Relaxed structures from a DFT study of these cases:
- solid Mn(tmeda)(C4H14NSi2)2 (C4H14NSi2 has SMILES C[SiH](C)[N-][SiH](C)C); molecular crystal
- gaseous Mn(tmeda)(C4H14NSi2)2 (C4H14NSi2 has SMILES C[SiH](C)[N-][SiH](C)C)

They can include metastable forms, forms that only their symmetry keeps from distorting, and reference structures, such as a clean host or a free molecule. Many lattices were held, and may come from another functional.

The crystal (MnSi4C14H44N4, net moment 20 μB), relaxed in rev-vdW-DF2 with the lattice free:
{"group": "P2_1/c", "cell": {"a": 10.969, "b": 15.324, "c": 17.564, "beta": 122.9}, "sites": [["C", "4e", 0.0074, 0.1085, 0.4353], ["C", "4e", 0.0748, 0.2069, 0.0122], ["C", "4e", 0.0995, 0.501, 0.6683], ["C", "4e", 0.1333, 0.5934, 0.901], ["C", "4e", 0.2138, 0.6205, 0.3514], ["C", "4e", 0.2138, 0.1311, 0.8466], ["C", "4e", 0.2402, 0.1703, 0.3682], ["C", "4e", 0.2772, 0.5413, 0.586], ["C", "4e", 0.2898, 0.7186, 0.9729], ["C", "4e", 0.3352, 0.0516, 0.6769], ["C", "4e", 0.3856, 0.5809, 0.9582], ["C", "4e", 0.3925, 0.7176, 0.4689], ["C", "4e", 0.4407, 0.2324, 0.7558], ["C", "4e", 0.4469, 0.6374, 0.3724], ["H", "4e", 0.0112, 0.587, 0.0119], ["H", "4e", 0.0245, 0.5558, 0.6326], ["H", "4e", 0.0388, 0.637, 0.8719], ["H", "4e", 0.0447, 0.1373, 0.001], ["H", "4e", 0.0566, 0.0574, 0.1246], ["H", "4e", 0.0581, 0.566, 0.1242], ["H", "4e", 0.0612, 0.2474, 0.7084], ["H", "4e", 0.0675, 0.23, 0.0692], ["H", "4e", 0.099, 0.0128, 0.2297], ["H", "4e", 0.1082, 0.5385, 0.8544], ["H", "4e", 0.1229, 0.0973, 0.4616], ["H", "4e", 0.1239, 0.6519, 0.3515], ["H", "4e", 0.1437, 0.0753, 0.8079], ["H", "4e", 0.1561, 0.5667, 0.9661], ["H", "4e", 0.171, 0.596, 0.2826], ["H", "4e", 0.1843, 0.107, 0.3446], ["H", "4e", 0.1851, 0.7497, 0.4496], ["H", "4e", 0.1899, 0.2119, 0.0342], ["H", "4e", 0.1982, 0.735, 0.1187], ["H", "4e", 0.2128, 0.5999, 0.5503], ["H", "4e", 0.2225, 0.0755, 0.6429], ["H", "4e", 0.2267, 0.0153, 0.0403], ["H", "4e", 0.2549, 0.1196, 0.9188], ["H", "4e", 0.2551, 0.565, 0.3997], ["H", "4e", 0.2888, 0.1739, 0.442], ["H", "4e", 0.307, 0.1312, 0.8388], ["H", "4e", 0.3279, 0.2441, 0.2225], ["H", "4e", 0.328, 0.1712, 0.3552], ["H", "4e", 0.3363, 0.6983, 0.0442], ["H", "4e", 0.3366, 0.5037, 0.1372], ["H", "4e", 0.3608, 0.5239, 0.9141], ["H", "4e", 0.3664, 0.0264, 0.7441], ["H", "4e", 0.3773, 0.056, 0.2392], ["H", "4e", 0.3866, 0.5503, 0.5986], ["H", "4e", 0.3946, 0.1794, 0.5933], ["H", "4e", 0.4032, 0.6142, 0.3029], ["H", "4e", 0.4079, 0.5593, 0.025], ["H", "4e", 0.4168, 0.6629, 0.5165], ["H", "4e", 0.4617, 0.1817, 0.1076], ["H", "4e", 0.4743, 0.2067, 0.8232], ["H", "4e", 0.4828, 0.6124, 0.9678], ["H", "4e", 0.487, 0.5802, 0.4186], ["H", "4e", 0.4896, 0.711, 0.2331], ["H", "4e", 0.4964, 0.7497, 0.4908], ["Mn", "4e", 0.2362, 0.6943, 0.7849], ["N", "4e", 0.0399, 0.7378, 0.6858], ["N", "4e", 0.2604, 0.6411, 0.9146], ["N", "4e", 0.3319, 0.6834, 0.3759], ["N", "4e", 0.3646, 0.6134, 0.7685], ["Si", "4e", 0.0436, 0.7269, 0.0943], ["Si", "4e", 0.1092, 0.237, 0.8066], ["Si", "4e", 0.2881, 0.5257, 0.6965], ["Si", "4e", 0.4589, 0.1436, 0.6882]]}

A free molecule (14 C, 44 H, 1 Mn, 4 N and 4 Si atoms, net moment 5 μB), relaxed in rev-vdW-DF2:
67
pbc="F F F"
H 2.001 -2.902 -0.266
H 1.824 -3.987 1.164
H 0.406 -3.547 0.143
H 2.881 -2.336 2.569
H 2.249 -0.653 2.594
H 3.073 -1.279 1.135
H -2.322 0.809 2.193
H -1.06 0.052 3.171
H -2.757 -0.535 3.312
H -2.877 -2.023 -0.019
H -3.331 -0.334 0.357
H -3.818 -1.655 1.468
H 0.287 -1.541 3.291
H 0.463 -3.285 2.997
H -1.369 -3.146 1.248
H -1.909 -2.737 2.895
H 3.301 1.58 1.287
H 3.328 2.753 2.631
H 2.88 3.277 0.987
H 0.281 4.508 2.272
H 0.861 3.879 3.831
H -0.778 3.473 3.262
H -2.978 2.725 0.869
H -2.842 3.957 -0.404
H -1.989 4.178 1.143
H 0.681 4.568 -0.469
H 1.141 3.39 -1.721
H -0.295 4.42 -1.951
H 0.142 0.193 -4.673
H 0.266 1.546 -3.527
H 1.651 1.131 -4.578
H 2.308 1.268 -1.03
H 3.521 0.895 -2.284
H 3.279 -0.223 -0.926
H -2.889 -0.621 -2.264
H -3.268 -2.069 -3.24
H -2.222 -0.783 -3.898
H 0.019 -2.795 -4.551
H -1.06 -4.077 -3.947
H 0.598 -3.922 -3.307
H 0.98 1.016 3.153
H -1.352 1.645 -1.433
H 2.219 -1.559 -3.374
H -1.426 -3.121 -1.194
N 0.076 1.549 0.743
N 0.226 -1.129 -1.663
C 1.348 -3.181 0.571
C 2.401 -1.539 1.965
C -1.985 -0.145 2.617
C -3.018 -1.295 0.79
C 0.179 -2.322 2.523
C -1.269 -2.401 2.052
C 2.789 2.455 1.716
C 0.263 3.63 2.939
C -2.283 3.432 0.389
C 0.283 3.849 -1.205
C 0.825 0.711 -3.98
C 2.756 0.455 -1.622
C -2.476 -1.346 -2.984
C -0.281 -3.356 -3.651
N 1.109 -1.995 1.419
N -1.751 -1.106 1.521
Si 0.975 2.1 2.093
Si -0.79 2.546 -0.361
Si 1.471 -0.464 -2.652
Si -0.94 -2.21 -2.307
Mn -0.006 -0.369 0.169

A free molecule (14 C, 44 H, 1 Mn, 4 N and 4 Si atoms, net moment 5 μB), relaxed in rev-vdW-DF2:
67
pbc="F F F"
H 3.329 -0.718 0.04
H 4.187 -0.099 -1.42
H 3.264 1.009 -0.341
H 1.256 -1.812 -2.747
H 2.21 -2.33 -1.325
H 3.05 -1.712 -2.781
H -1.865 1.931 -2.095
H -0.761 1.067 -3.174
H -0.854 2.863 -3.261
H -0.024 4.221 -1.467
H 0.718 3.448 -0.024
H -1.041 3.299 -0.316
H 1.213 0.355 -3.4
H 2.914 0.847 -3.216
H 2.22 2.492 -1.421
H 1.531 2.839 -3.025
H -0.239 -3.584 -1.473
H -1.275 -4.036 -2.853
H -1.957 -3.936 -1.209
H -3.707 -0.598 -3.266
H -4.169 -2.06 -2.37
H -3.368 -2.209 -3.953
H -3.689 -2.75 0.538
H -4.337 -1.694 1.816
H -2.642 -2.244 1.883
H -1.711 0.864 2.042
H -2.487 1.99 0.9
H -3.473 1.137 2.104
H 0.014 -0.299 4.623
H -1.265 -0.995 3.602
H -0.195 -2.064 4.547
H 0.475 -3.622 2.105
H 1.339 -2.942 0.712
H -0.4 -2.614 0.921
H -0.386 3.066 2.35
H 0.938 3.757 3.326
H 0.031 2.339 3.913
H 2.776 0.904 4.327
H 3.559 2.368 3.684
H 3.916 0.771 2.972
H -0.725 -1.16 -3.253
H -4.124 0.023 -0.595
H 2.337 -1.505 3.104
H 2.3 2.466 1.042
N -1.559 -0.668 -0.803
N 1.021 0.221 1.56
C 3.285 0.006 -0.784
C 2.149 -1.601 -2.145
C -0.885 1.984 -2.586
C -0.053 3.338 -0.796
C 1.947 0.748 -2.679
C 1.512 2.12 -2.178
C -1.243 -3.468 -1.908
C -3.393 -1.624 -3.019
C -3.443 -1.908 1.206
C -2.609 1.029 1.427
C -0.229 -1.138 3.95
C 0.554 -2.732 1.458
C 0.456 2.815 3.013
C 3.119 1.397 3.403
N 2.066 -0.24 -1.582
N 0.169 2.093 -1.556
Si -1.695 -1.659 -2.2
Si -2.92 -0.385 0.22
Si 0.981 -1.223 2.503
Si 1.705 1.667 2.186
Mn 0.183 0.152 -0.257
